DFT results

## bare (111)-oriented copper surface, surface Cu atom (bonded to 9 Cu, and to Si of the adsorbate; level with the adsorbate-free surface's top heavy atom; Cu-Cu 2.50 to 2.59 Å, Cu-adsorbate Si 2.76 Å) beside reacted SiH3Cl (split into ClH2Si (on Cu) and H (on Cu)), θ = 1.14 nm⁻²
r²SCAN ΔSCF on r²SCAN+rVV10 geometries results
remark: its lab check passed, but had no case like this; other products may be lower
Cu 2p3/2 binding energy (referenced to the Fermi level, calibrated to one measured line): 932.62 eV
Cu 2p3/2 BE shift from the substrate signal: -0.19 eV
Cu 2p3/2 initial-state shift vs. the substrate line: -0.33 eV
final-state term of ΔE_B(Cu 2p3/2) relative to the substrate peak: 0.14 eV